First-principles data

| crystal | case | theory | remark | result |
|---|---|---|---|---|
| amorphous silicon oxycarbide with 9% C and no H (modelled as Si42C10O64) | reaction Si-C + HCl → Si-Cl + H-C of one molecule with one Si-C bond, at one 1.88 Å bond picked for a low product, with the attacked Si bonded to 3 O and 1 C, and the leaving C to 4 Si at angles of 108°, 110° and 128° to the bond | transition-state theory on r²SCAN+rVV10 | not checked against measurements; the glass is a bond-switching model; other bonds change too; the highest of 2 saddles; no tunnelling or back reaction | log10 of the prefactor in s⁻¹ (including the zero-point term, 25 °C) 12.5; log10 of the rate constant in s⁻¹ (once the molecule is beside the bond, 400 °C) -12.6; log10 of the rate per bond in s⁻¹ (in equilibrium with the gas at 1 bar, 400 °C) -15.9; log10 of the prefactor in s⁻¹ (including the zero-point term, 400 °C) 11.8; log10 of the rate constant in s⁻¹ (once the molecule is beside the bond, 900 °C) -2.4; log10 of the rate per bond in s⁻¹ (in equilibrium with the gas at 1 bar, 900 °C) -6.7 |
| carbon-bridged OSG (SiCOH) with bridging CH2:O = 1:3 (model Si32C16O48H32) | reaction Si-C + H2S → Si-SH + H-C of one molecule with one Si-C bond, a single typical 1.85 Å bond between the attacked Si (bound to 2 O, 2 C) and the leaving C (bound to 2 H, 2 Si, angles to the bond 110°, 110°, 111°) | transition-state theory on r²SCAN+rVV10 | not checked against measurements; the glass is a bond-switching model; no tunnelling or back reaction | log10 of the prefactor in s⁻¹ (including the zero-point term, 900 °C) 11.6 |
| SiO2 (amorphous, Si:OH = 6:1, model formula Si36O75H6) | reaction Si-OH + HBr → Si-Br + H2O of one molecule with one Si-OH bond, r(Si–O) = 1.62 Å, θ(Si–O–H) = 124°, one bond selected for low ETS, attacked Si CN = 4 (O), leaving O CN = 1 (H) + 1 (Si) | transition-state theory on r²SCAN+rVV10 | not checked against measurements; the glass is a bond-switching model; no tunnelling or back reaction | log10 of the prefactor in s⁻¹ (including the zero-point term, 25 °C) 10.4; log10 of the rate constant in s⁻¹ (once the molecule is beside the bond, 400 °C) 5.4; log10 of the rate per bond in s⁻¹ (in equilibrium with the gas at 1 bar, 400 °C) -1.3; log10 of the prefactor in s⁻¹ (including the zero-point term, 400 °C) 11.0; log10 of the rate constant in s⁻¹ (once the molecule is beside the bond, 900 °C) 7.9; log10 of the rate per bond in s⁻¹ (in equilibrium with the gas at 1 bar, 900 °C) 1.3 |
| amorphous sp²-bonded BN | reaction B-N + H2S → B-SH + H-N of one molecule with one B-N bond, at one 1.46 Å bond picked as typical, with the attacked B bonded to 3 N, and the leaving N to 3 B at angles of 121° and 129° to the bond | transition-state theory on r²SCAN+rVV10 | not checked against measurements; the glass is a bond-switching model; no tunnelling or back reaction | log10 of the prefactor in s⁻¹ (including the zero-point term, 900 °C) 12.1 |
| SiN:H (Si-rich, amorphous, H content 13 at.%, model Si52N56H16) | reaction Si-Si + NH3 → Si-NH2 + H-Si of one molecule with one Si-Si bond, one 2.6 Å bond screened for low saddle-point energy, nearest neighbours 2 N plus 2 Si for the attacked Si and 1 N plus 3 Si for the leaving Si, whose remaining bonds lie 109°, 112° and 126° from this one | transition-state theory on r²SCAN+rVV10 | not checked against measurements; the glass is a bond-switching model; a higher saddle may lie on the way; no tunnelling or back reaction | log10 of the prefactor in s⁻¹ (including the zero-point term, 900 °C) 13.3 |
| normal-density SiO2 continuous random network generated by bond switching | reaction Si-O + HBr → Si-Br + H-O of one molecule with one Si-O bond, for cleavage of one 1.64 Å bond selected for a low transition-state energy, where the attacked Si has 4 O neighbors and the departing O has 2 Si neighbors, with an Si–O–Si angle of 113° | transition-state theory on r²SCAN+rVV10 | not checked against measurements; the glass is a bond-switching model; the highest of 2 saddles; rough, as the saddle's unstable mode wasn't resolved; no tunnelling or back reaction | log10 of the prefactor in s⁻¹ (including the zero-point term, 25 °C) 10.9; log10 of the rate constant in s⁻¹ (once the molecule is beside the bond, 400 °C) 4.8; log10 of the rate per bond in s⁻¹ (in equilibrium with the gas at 1 bar, 400 °C) -0.8; log10 of the prefactor in s⁻¹ (including the zero-point term, 400 °C) 11.5; log10 of the rate constant in s⁻¹ (once the molecule is beside the bond, 900 °C) 7.9; log10 of the rate per bond in s⁻¹ (in equilibrium with the gas at 1 bar, 900 °C) 1.7 |